Simulation summary

r2SCAN+rVV10 run on ordered YSc0.5Ga0.5N2 (R3m), (11-20) surface, film thickness 4.9 Å finished: γ_surf = 2.6 J/m^2
MACE-MPA-0 (machine-learned potential) run on CdGa4As4Se (R3m), (11-20) surface, film thickness 8.2 Å finished: γ_surf = 0.5 J/m^2
PET-OMat-S (machine-learned potential) run on cubic Ba2YTaO6, (110) surface, film thickness 9.0 Å finished: γ_surf = 1.2 J/m^2
PET-MAD-S 1.6 (machine-learned potential) run on ZrOs (Pm-3m), (110) surface, film thickness 11.6 Å finished: γ_surf = 2.6 J/m^2
LDA run on Ca2N (R-3m), (11-20) surface, film thickness 8.9 Å (remark: doubtful: it includes the strain energy of another functional's geometry) finished: γ_surf = 1.0 J/m^2
PBEsol run on ordered Mg0.5Zn0.5O (C2/m), (010) surface, film thickness 4.5 Å finished: γ_surf = 2.1 J/m^2
PBE run on CsKMnH6 (F-43m), (110) surface, film thickness 6.0 Å (remark: doubtful: it includes the strain energy of another functional's geometry) finished: γ_surf = 0.1 J/m^2
MACE-MPA-0 (machine-learned potential) run on MoSi2-type FeAl2, (100) surface, film thickness 5.9 Å finished: γ_surf = 2.0 J/m^2
PBEsol run on wurtzite GaP (P63mc), (10-10) surface, 10.0 Å film finished: γ_surf = 0.7 J/m^2 [lab value: GaP (zinc-blende, F-43m): surface energy = 1.9 J/m² ((110) face)]
PET-MAD-S 1.6+D3(BJ) (machine-learned potential) run on LiCaP (P-62m), (10-10) surface, 18.0 Å film finished: γ_surf = 1.3 J/m^2
PBEsol run on hexagonal TaSi2, (0001) surface, film thickness 10.9 Å finished: γ_surf = 2.6 J/m^2
PET-OMat-S (machine-learned potential) run on Mg2Zn (P-62m), (10-10) surface, 9.3 Å film finished: γ_surf = 0.6 J/m^2
PBE run on ZrRuP (Pnma), (001) surface, 14.6 Å film (remark: doubtful: it includes the strain energy of another functional's geometry) finished: γ_surf = 2.4 J/m^2
WC run on rock-salt MgS (Fm-3m), (001) surface, film thickness 10.4 Å (remark: doubtful: it includes the strain energy of another functional's geometry) finished: γ_surf = 0.5 J/m^2
PBEsol run on ordered AlP0.5As0.5 (P3m1), (11-20) surface, film thickness 15.7 Å finished: γ_surf = 0.8 J/m^2
SevenNet-l3i5 (machine-learned potential) run on Cu2Al3 (P-3m1), (0001) surface, film thickness 20.0 Å finished: γ_surf = 1.2 J/m^2
PET-OMat-S (machine-learned potential) run on CaF2-type NiSi2, (111) surface, film thickness 18.7 Å finished: γ_surf = 1.1 J/m^2
PBEsol run on ordered Hf0.5Zr0.5O2 (P21/m), (010) surface, film thickness 3.6 Å finished: γ_surf = 1.0 J/m^2
WC run on tetragonal SnP, (110) surface, film thickness 8.1 Å (remark: doubtful: it includes the strain energy of another functional's geometry) finished: γ_surf = 0.6 J/m^2
optB88-vdW run on HfGeO4 (Cmmm), (100) surface, film thickness 13.1 Å (remark: doubtful: it includes the strain energy of another functional's geometry) finished: γ_surf = 1.1 J/m^2
MACE-MPA-0 (machine-learned potential) run on TiCrC2 (R-3m), (11-20) surface, film thickness 7.3 Å finished: γ_surf = 2.7 J/m^2
PBE run on CsLiCrO4 (F-43m), (110) surface, 11.6 Å film (remark: doubtful) finished: γ_surf = 0.2 J/m^2
PET-MAD-S 1.6 (machine-learned potential) run on hexagonal delafossite ScCuO2, (11-20) surface, film thickness 6.5 Å finished: γ_surf = 1.2 J/m^2
SevenNet-l3i5 (machine-learned potential) run on rokühnite (H4FeO2Cl2), (110) surface, film thickness 11.5 Å finished: γ_surf = 0.1 J/m^2